First-principles data

We ran DD-RSH-CAM on Ru on As's site in monoclinic As2Se3 in P21/c (on the 4e site with 3 Se neighbours at a mean 2.42 Å) (remark: this charge state isn't settled) and found that its distance from the Ru atom to its nearest neighbour, Se (charge +1) is 2.31 Å, its displacement of the Ru atom from the lattice site (charge +1) is 0.33 Å, its distance from the Ru atom to its nearest neighbour, Se (charge 0) is 2.34 Å, its displacement of the Ru atom from the lattice site (charge 0) is 0.33 Å, its distance from the Ru atom to its nearest neighbour, Se (charge -1) is 2.39 Å and its displacement of the Ru atom from the lattice site (charge -1) is 0.45 Å.